Simulation summary

Formula & Space group & Case & Theory & Remark & Result \\
\hline
CdCl2-type nickelous iodide & - & freestanding sheet, 2-layer slab & LDA (VWN) & not the ground state & net moment 0.6 μB per atom \\
SrCoNiAs2(100) surface & I-4m2 & thickness t = 4.0 Å & PBE & - & mean distance to the nearest neighbour 2.421 Å; distance between the film's outermost nuclei 3.265 Å; shortest distance between two atoms 2.241 Å \\
GaAl2As3(010) surface & Imm2 & thickness t = 6.0 Å & r2SCAN & - & electron affinity 4.9 eV \\
KNdTe2 & R-3m & - & PBEsol & - & net moment 0.8 μB per atom \\
Zr3N2 & R-3c & nitrogen-site oxygen, 1 in every 12 substituted & r2SCAN & - & density of states within about 0.4 eV of the Fermi level 0.413 states/eV per atom \\
In2AlSb3 & P3m1 & - & PBEsol & - & lattice constant a 4.527 Å; lattice constant c 11.08 Å; density 5.250 g/cm³; mean distance to the nearest neighbour 2.742 Å; shortest distance between two atoms 2.667 Å \\
InAlPSb(11-20) surface & R3m & thickness t = 6.3 Å & RPBE & - & ionization potential 4.7 eV \\
InAl4BN6 & Cm & - & PBEsol & - & mean electron mass 0.33 electron masses \\
LiAg2Cd(110) surface & Fm-3m & thickness t = 9.4 Å & PBE & - & surface energy 0.7 J/m² \\
SnSi5 & P3m1 & - & PBE & - & volume 23 Å³ per atom \\
I-copper tungsten sulfide & I-42m & - & PBE+D3(BJ) & - & energy of formation -0.5 eV per atom \\
TaNbN2 & Amm2 & - & PW91 & doubtful: it includes the strain energy of another functional's geometry & energy of formation -1.1 eV per atom \\